DFT results

According to r2SCAN+U, α-Sr2CrO4 (I4/mmm) has a magnetic moment per atom of 0.00 Bohr magnetons per atom. At the r2SCAN+U+rVV10 level, Rb3NaCr2Br9 (P-3m1) shows a magnetic moment per atom of 0.47 Bohr magnetons per atom. According to r²SCAN, Gd2UO6 (Immm) has a magnetic moment per atom of 0.00 Bohr magnetons per atom. At the r²SCAN level, Cs2SrPu2O7 (I4/mmm) shows a magnetic moment per atom of 0.00 Bohr magnetons per atom.